Calculations on the (001) face of AuCa5Pt4 (#123) (outermost layer a half-occupied layer of Au, subsurface Ca) with DFT-r2SCAN yield a specific surface energy of 0.94 J m-2. With r²SCAN+rVV10, we obtain for the (100) face of Br10O4Pb9 (#85) (outermost layer Pb, subsurface Br) a specific surface energy of 0.40 J m-2.